Simulation summary

Compound  Space group  System  Method  Result
CsErS₂  R-3m  absolute temperature 300 K  r2SCAN+rVV10  a-axis phonon thermal conductivity κph 4.7 W m-1 K-1; phonon thermal conductivity along b 4.7 W m-1 K-1; c-axis lattice thermal conductivity 3.1 W m-1 K-1
MnIn2Se3S  P1  at 600 K  r2SCAN+rVV10  lattice contribution to the thermal conductivity 2.0 W m-1 K-1; lattice thermal conductivity κl in the absence of isotopic disorder 2.0 W m-1 K-1; polycrystalline lattice thermal conductivity (100 nm grain size) 1.4 W m-1 K-1; lattice thermal diffusivity 1.3 mm²/s; isochoric heat capacity Cv 1.52 MJ/(m³ K); heat-capacity-weighted anharmonic linewidth-to-frequency ratio in percent 3.4